Computed values

crystal, space group, system, method, remark, substitutional energy [eV]
In3P2Sb, P3m1, "O substituting for P (site 1 of 2), 1 in 8", MACE-MPA-0+D3(BJ) (machine-learned potential), -, -1.3
rocksalt NiO, -, "In atom occupying a Ni lattice site, site fraction 1/16", DFT (PBE), not the ground state, -1.3
CoAl₃, P4/mmm, "Zn atom occupying a Co lattice site, site fraction 1/8", DFT-LDA, doubtful: it includes the strain energy of another functional's geometry, 1.6
ordered Hf₀.₅Zr₀.₅N, P4/mmm, "H atom occupying a N lattice site (next to 2 Hf and 4 Zr), site fraction 1/16", PET-OMat-S (machine-learned potential), -, 2.9